Computed values

GGA-PBE gives the LaSeBr (0 1 0) surface (space group Pnma) (9.0 Å film) a mean nearest-neighbor separation of 2.924 Å, a slab thickness between the outermost nuclei of 9.596 Å and a shortest interatomic distance d_min of 2.851 Å. GGA-PBEsol gives the Ta2O5 (1 1 0) surface (space group Cmmm) (11.0 Å film) a mean nearest-neighbor separation of 1.905 Å, a slab thickness between the outermost nuclei of 9.563 Å and a shortest interatomic distance d_min of 1.836 Å. GGA-PBE gives the AlB2-type VB2 (11-20) surface (9.0 Å film) a mean nearest-neighbor separation of 1.901 Å, a slab thickness between the outermost nuclei of 7.533 Å and a shortest interatomic distance d_min of 1.690 Å. PBE+D3(BJ) predicts that an isolated sheet of TaSn2S3Se3 (space group Cm) (1 layer) has a mean nearest-neighbor separation of 2.570 Å, a thickness t measured between outermost atomic centres of 3.336 Å, a unit cell dimension a of 3.612 Å and a cell parameter along the b axis of 19.84 Å. GGA-PBE gives a (110) film of RuAl (about 11 Å thick, with Si for the outermost Al) a mean nearest-neighbor separation of 2.543 Å, a thickness t measured between outermost atomic centres of 8.461 Å and a distance from a substituted site to the nearest host atom in the film of 2.465 Å. GGA-PBEsol gives the MnSbS2Br (0 1 0) surface (space group C2/m) (3.8 Å film) a mean nearest-neighbor separation of 2.439 Å, a slab thickness between the outermost nuclei of 2.912 Å and a shortest interatomic distance d_min of 2.412 Å. r²SCAN gives the ThRhAl (10-10) surface (space group P-62m) (6.1 Å film) a mean nearest-neighbor separation of 2.683 Å, a slab thickness between the outermost nuclei of 4.868 Å and a shortest interatomic distance d_min of 2.549 Å. GGA-PBE gives the (11-20) surface of Y2OTe2 (space group P-6m2) (8.0 Å film) a mean nearest-neighbor separation of 2.633 Å, a slab thickness between the outermost nuclei of 7.061 Å and a shortest interatomic distance d_min of 2.032 Å. GGA-PBEsol predicts that the (001) surface of WNbSi4 (space group I41/amd) (4.0 Å film) has a mean nearest-neighbor separation of 2.488 Å, a slab thickness between the outermost nuclei of 2.438 Å and a shortest interatomic distance d_min of 2.438 Å. PBE+D3(BJ) gives an isolated sheet of NbWTe4 (space group Pmn2_1) (1 layer) a mean nearest-neighbor separation of 2.770 Å, a thickness t measured between outermost atomic centres of 4.287 Å, a unit cell dimension a of 3.309 Å and a cell parameter along the b axis of 6.483 Å. GGA-PBE predicts that the (11-20) surface of CaBe2CS (space group P3m1) (5.1 Å film) has a mean nearest-neighbor separation of 1.943 Å, a slab thickness between the outermost nuclei of 3.892 Å and a shortest interatomic distance d_min of 1.663 Å. GGA-PBEsol predicts that the InGaNSb (11-20) surface (space group R3m) (7.8 Å film) has a mean nearest-neighbor separation of 2.139 Å, a slab thickness between the outermost nuclei of 7.254 Å and a shortest interatomic distance d_min of 1.861 Å. rev-vdW-DF2 gives a sheet of WMoSe2Te2 (space group Cm) (1 layer) a mean nearest-neighbor separation of 2.602 Å, a thickness t measured between outermost atomic centres of 3.785 Å, a unit cell dimension a of 3.413 Å and a cell parameter along the b axis of 5.888 Å. GGA-PBE predicts that the (11-20) surface of Ba2ScTaS6 (space group R-3) (7.1 Å film) has a mean nearest-neighbor separation of 2.497 Å, a slab thickness between the outermost nuclei of 6.272 Å and a shortest interatomic distance d_min of 2.280 Å. GGA-PBEsol gives the AgSn2 (1 1 0) surface (space group I4/mmm) (6.8 Å film) a mean nearest-neighbor separation of 2.894 Å, a slab thickness between the outermost nuclei of 4.821 Å and a shortest interatomic distance d_min of 2.889 Å. GGA-PBE predicts that the (100) surface of InCu3O2 (space group P2) (13.7 Å film) has a mean nearest-neighbor separation of 1.926 Å, a slab thickness between the outermost nuclei of 12.06 Å and a shortest interatomic distance d_min of 1.817 Å. GGA-PBEsol gives the MgGeO3 (1 0 0) surface (space group C2/m) (16.0 Å film) a mean nearest-neighbor separation of 1.867 Å, a slab thickness between the outermost nuclei of 14.81 Å and a shortest interatomic distance d_min of 1.740 Å. rev-vdW-DF2 predicts that a sheet of 2H-WTe2 (space group P63/mmc) (4 layers) has a mean nearest-neighbor separation of 2.734 Å, a thickness t measured between outermost atomic centres of 24.97 Å and a mean layer spacing of 7.112 Å. PBE+D3(BJ) gives a sheet of As2Se3 (space group C2/m) (4 layers) a mean nearest-neighbor separation of 2.531 Å, a thickness t measured between outermost atomic centres of 25.63 Å and a mean layer spacing of 6.606 Å. GGA-PBEsol predicts that the TiTaAl4 (0 1 0) surface (space group Amm2) (3.9 Å film) has a mean nearest-neighbor separation of 2.734 Å, a slab thickness between the outermost nuclei of 2.102 Å and a shortest interatomic distance d_min of 2.639 Å. GGA-PBE gives the (11-20) surface of PdNiBi2 (space group P-3m1) (6.4 Å film) a mean nearest-neighbor separation of 2.702 Å, a slab thickness between the outermost nuclei of 4.259 Å and a shortest interatomic distance d_min of 2.626 Å. GGA-PBEsol gives the ReRu (10-10) surface (space group R-3m) (4.7 Å film) a mean nearest-neighbor separation of 2.443 Å, a slab thickness between the outermost nuclei of 3.127 Å and a shortest interatomic distance d_min of 2.371 Å. GGA-PBE predicts that the EuGe2-type CaSi2 (11-20) surface (space group P-3m1) (5.8 Å film) has a mean nearest-neighbor separation of 2.667 Å, a slab thickness between the outermost nuclei of 4.289 Å and a shortest interatomic distance d_min of 2.356 Å. r²SCAN gives the YAl2N3 (1 0 0) surface (space group P2_1/m) (16.7 Å film) a mean nearest-neighbor separation of 1.991 Å, a slab thickness between the outermost nuclei of 15.66 Å and a shortest interatomic distance d_min of 1.827 Å. GGA-PBE predicts that the (110) surface of Li2ClBr (space group P4/mmm) (10.7 Å film) has a mean nearest-neighbor separation of 2.548 Å, a slab thickness between the outermost nuclei of 8.442 Å and a shortest interatomic distance d_min of 2.420 Å. GGA-PBEsol gives the In2AlAs3 (1 0 0) surface (space group Imm2) (8.4 Å film) a mean nearest-neighbor separation of 2.509 Å, a slab thickness between the outermost nuclei of 6.904 Å and a shortest interatomic distance d_min of 2.437 Å. GGA-PBEsol gives a sheet of Ti4S4Te3Se a mean nearest-neighbor separation of 2.502 Å, a thickness t measured between outermost atomic centres of 3.366 Å, a unit cell dimension a of 6.856 Å, a mean nearest-neighbour (NN) distance of selenium for a coordination number of 3 of 2.582 Å and a mean nearest-neighbour (NN) distance of tellurium for a coordination number of 3 of 2.805 Å. r²SCAN+D3(BJ) gives an isolated sheet of ordered Hf0.8Zr0.2Se2 (space group C2/m) (2 layers) a mean nearest-neighbor separation of 2.664 Å, a thickness t measured between outermost atomic centres of 9.344 Å and a mean layer spacing of 6.219 Å. PBE+D3(BJ) predicts that a sheet of TaS2 (space group R-3m) (3 layers) has a mean nearest-neighbor separation of 2.467 Å, a thickness t measured between outermost atomic centres of 14.84 Å and a mean layer spacing of 5.874 Å. GGA-PBE predicts that the In3Al2As2Sb3 (11-20) surface (space group R3m) (6.7 Å film) has a mean nearest-neighbor separation of 2.659 Å, a slab thickness between the outermost nuclei of 5.321 Å and a shortest interatomic distance d_min of 2.445 Å. GGA-PBE gives the Sn (1 1 0) surface (space group Fm-3m) (8.5 Å film) a mean nearest-neighbor separation of 3.189 Å, a slab thickness between the outermost nuclei of 6.265 Å and a shortest interatomic distance d_min of 3.132 Å. GGA-PBE predicts that the (010) surface of Ga2AlP3 (space group Imm2) (17.5 Å film) has a mean nearest-neighbor separation of 2.368 Å, a slab thickness between the outermost nuclei of 15.95 Å and a shortest interatomic distance d_min of 2.341 Å.